Q: What does r2SCAN molecular dynamics give for the recoil ejection of HfCl from the surface of aminated monoclinic HfO2(001), with 3.8 bridging NH2 and 3.8 bridging OH per nm², then modified (added HCl: 1.9 per nm²) (outward-normal kick to the whole HfCl group incl. shared ligands, 6 Hf-O and 1 Cl-Hf bonds to the surface, Hf 3.18 Å below the highest atom, 1.06 nm² cell, 0 K, one trajectory, 25.11 eV recoil) (remark: may be off, as the trajectory didn't conserve energy well)?
A: The polar emission angle of HfCl(OH)3 on clearing the surface is 28 degrees, the translational kinetic energy of HfCl(OH)3 parallel to the surface at the moment of escape is 0.26 eV, the ro-vibrational KE of HfCl(OH)3 upon detachment from the surface is 2.00 eV, the E_kin of the slab at the instant the ejected HfCl(OH)3 clears the surface is 6.06 eV and the maximum atomic displacement in the slab as the HfCl(OH)3 clears the surface is 3.40 Å.